At the DFT (PBEsol) level, WC (tungsten carbide) in P-6m2, hexagonal (WC-type structure, in biaxial tension in (0001), equal strains in the plane, free along its normal) (remark: not checked against measurements; in r2SCAN an instability sets in before the peak) shows a theoretical strength σ_th under biaxial loading (first maximum of true stress vs. strain) of 72.3 GPa and a biaxial engineering strain at peak stress of 18 %.